Calculated properties

Within PBEsol, the (100) surface of NdNiSb2 in P4/nmm (4.3 Å film) is found to have a work function of 3.95 eV.

Within HISS, a neutral vacant Se site (Vac_{Se}) (next to 3 Ni) in a sheet of IrNi3Se8 (cell size N_atoms = 36) (remark: doubtful) is found to have a work function of 5.91 eV.

The (101) surface of MnFe2Ni3 in P4/mmm (9.5 Å film) was studied in r2SCAN, where its work function equals 4.25 eV.

The (001) surface of Zr2Nb2C3 in C2/m (16.0 Å film) was studied in MS-PBEl, where its work function equals 3.44 eV.

FeCoPt(11-20) in P-6m2 (film 10.2 angstroms in thickness) was studied in AM05, where its work function equals 4.75 eV.

Within r2SCAN+SOC, the (100) surface of Ta2InSe2S2 in Imm2 (5.1 Å film) (remark: doubtful) is found to have a work function of 4.48 eV.

Ni3Sn2Sb(110) in Cmcm (film 17.7 angstroms in thickness) was studied in r2SCAN, where its work function equals 4.62 eV.

Within GAM, MgYAl4(10-10) in P-3m1 (film 14.3 angstroms in thickness) is found to have a work function of 3.40 eV.

The (001) surface of Hf5Bi4 in I4/m (7.6 Å film) was studied in r2SCAN+D3(BJ), where its work function equals 4.26 eV.

Within WC, MgScZn3(001) in Cmcm (film 8.7 angstroms in thickness) is found to have a work function of 4.21 eV.

Within vdW-DF-cx, AgCu6(010) in Immm (film 8.7 angstroms in thickness) is found to have a work function of 4.29 eV.

A thin (001)-oriented layer of Ba2Sr2Zn (~13 Å thick, indexed on the ordered crystal's axes, outermost Sr replaced by La) was studied in LDA, where its work function equals 2.98 eV.

Within PBEsol, CaRh2Al2(100) in P4/nmm (film 6.4 angstroms in thickness) is found to have a work function of 4.07 eV.

A thin (100)-oriented layer of TiNi2Al5 (approximately 8 Å thick, indexed in the unit cell of the ordered structure) was studied in OFR2, where its work function equals 4.47 eV.

Ag2Al(100) in C2/m (film 19.8 angstroms in thickness) was studied in r2SCAN, where its work function equals 4.29 eV.

Within HSE06, Ag2Zn8Ga(001) in C2/m (film 12.7 angstroms in thickness) is found to have a work function of 4.22 eV.

Hf6ZrTi2(10-10) in P6/mmm (film 8.4 angstroms in thickness) was studied in HSE06, where its work function equals 3.28 eV.

The (10-10) surface of Pt3Cu2 in P-3m1 (4.7 Å film) was studied in r2SCAN, where its work function equals 5.31 eV.

Fe8Co2Si(100) in C2/m (film 13.7 angstroms in thickness) was studied in HSEsol, where its work function equals 4.19 eV.

Within r2SCAN+rVV10, the (001) surface of Y4CoPd in C2/c (10.2 Å film) is found to have a work function of 3.05 eV.

Within r2SCAN+SOC, LaIr2PdAl4(10-10) in R-3m (film 3.7 angstroms in thickness) is found to have a work function of 3.77 eV.

Within mBEEF, CsRbO2Cl(010) in Cm (film 7.3 angstroms in thickness) (remark: doubtful: the cells may differ in a second way, such as a distortion that only some of them made, so their differences needn't come from the stated change) is found to have a work function of 4.16 eV.

Within r2SCAN+rVV10, the (10-10) surface of CoPdSb2 in P-3m1 (6.8 Å film) is found to have a work function of 4.71 eV.

Within PBEsol, Ba2RhNi(11-20) in R3m (film 4.2 angstroms in thickness) is found to have a work function of 2.54 eV.

Pt3Zn2(10-11) in R-3m (film 7.3 angstroms in thickness) was studied in LDA, where its work function equals 5.01 eV.

Within r2SCAN+SOC, the (001) surface of Ta5Ru6Pt in Immm (19.0 Å film) is found to have a work function of 4.73 eV.

YGa3Al2(11-20) in P-3m1 (film 11.3 angstroms in thickness) was studied in vdW-DF-C09, where its work function equals 3.93 eV.

A (110) film of CoV (about 10 Å thick, with Ru for the outermost Co) was studied in HSE06 (remark: doubtful), where its work function equals 4.82 eV.

Within AM05, PtCuZn3(001) in C2/c (film 4.3 angstroms in thickness) is found to have a work function of 4.43 eV.

Within PBEsol, HfCo2Ga5(100) in I4/mmm (film 9.8 angstroms in thickness) is found to have a work function of 4.53 eV.

The (10-10) surface of Sc3Ga in P63/mmc (10.7 Å film) was studied in vdW-DF, where its work function equals 2.55 eV.

Within r2SCAN, the (100) surface of RuN2 (ruthenium dinitride) in Pnnm (film 8.1 angstroms in thickness) is found to have a work function of 4.50 eV.